First-principles data

[vdW-DF-cx] titanium monosulfide in No. 187: elastic constant C13 = 97.78 GPa, elastic constant C33 = 346.8 GPa, elastic constant C44 = 153.8 GPa, VRH Poisson's ratio = 0.214, longitudinal wave speed cL in a polycrystal = 8.069 km/s, polycrystalline transverse sound velocity = 4.869 km/s
[DFT (PBEsol)] KMgIrCl6 in P312: elastic constant C13 = 13.11 GPa, elastic constant C33 = 21.13 GPa, elastic constant C44 = 7.86 GPa, median optical transition energy = 8.656 eV, VRH Poisson's ratio = 0.299, longitudinal wave speed cL in a polycrystal = 3.167 km/s
[HSE06 hybrid DFT] V2Al in I4/mmm, on the lattice of Nb2Al: elastic constant C13 = 30.50 GPa, elastic constant C33 = 117.2 GPa, elastic constant C44 = 70.14 GPa, VRH Poisson's ratio = 0.122, longitudinal wave speed cL in a polycrystal = 5.424 km/s, polycrystalline transverse sound velocity = 3.559 km/s
[DFT (PBEsol)] Nb2Pb in I4/mmm: elastic constant C13 = 103.4 GPa, elastic constant C33 = 240.9 GPa, elastic constant C44 = 85.08 GPa, VRH Poisson's ratio = 0.281, longitudinal wave speed cL in a polycrystal = 4.788 km/s, polycrystalline transverse sound velocity = 2.641 km/s
[r2SCAN meta-GGA] SnMgC₂N₄ in No. 166: elastic constant C13 = 71.95 GPa, elastic constant C33 = 264.3 GPa, elastic constant C44 = 12.03 GPa, VRH Poisson's ratio = 0.385, longitudinal wave speed cL in a polycrystal = 5.472 km/s, polycrystalline transverse sound velocity = 2.368 km/s
[DFT (PBEsol)] Pt₆CrV in No. 123: elastic constant C13 = 207.9 GPa, elastic constant C33 = 391.8 GPa, elastic constant C44 = 147.5 GPa, largest local magnetic moment (spin contribution) = 2.994 μB, VRH Poisson's ratio = 0.304, longitudinal wave speed cL in a polycrystal = 4.854 km/s
[r2SCAN meta-GGA] AgTa in No. 123: elastic constant C13 = 145.0 GPa, elastic constant C33 = 214.4 GPa, elastic constant C44 = 97.24 GPa, VRH Poisson's ratio = 0.369, longitudinal wave speed cL in a polycrystal = 4.120 km/s, polycrystalline transverse sound velocity = 1.880 km/s
[r2SCAN meta-GGA] Hg₂BeMgTe₄ in No. 156: elastic constant C13 = 27.35 GPa, elastic constant C33 = 86.80 GPa, elastic constant C44 = 12.92 GPa, VRH Poisson's ratio = 0.339, longitudinal wave speed cL in a polycrystal = 3.182 km/s, polycrystalline transverse sound velocity = 1.570 km/s
[DFT (PBEsol)] NbKS₂ in No. 187: elastic constant C13 = 34.26 GPa, elastic constant C33 = 164.3 GPa, elastic constant C44 = 43.71 GPa, VRH Poisson's ratio = 0.238, longitudinal wave speed cL in a polycrystal = 5.856 km/s, polycrystalline transverse sound velocity = 3.433 km/s
[DFT-LDA] Ca2BiI in R-3m, on the lattice of Sr2BiI: elastic constant C13 = 8.28 GPa, elastic constant C33 = 26.60 GPa, elastic constant C44 = 8.59 GPa, VRH Poisson's ratio = 0.243, longitudinal wave speed cL in a polycrystal = 2.622 km/s, polycrystalline transverse sound velocity = 1.527 km/s
[r2SCAN meta-GGA] HgBa₂Se₂F₂ in No. 115: elastic constant C13 = 38.62 GPa, elastic constant C33 = 56.86 GPa, elastic constant C44 = 30.67 GPa, VRH Poisson's ratio = 0.290, longitudinal wave speed cL in a polycrystal = 3.564 km/s, polycrystalline transverse sound velocity = 1.938 km/s
[DFT (PBEsol)] Fe₂Y₂O₅ in No. 84: elastic constant C13 = 100.4 GPa, elastic constant C33 = 354.8 GPa, elastic constant C44 = 46.77 GPa, largest local magnetic moment (spin contribution) = 1.809 μB, VRH Poisson's ratio = 0.323, longitudinal wave speed cL in a polycrystal = 6.591 km/s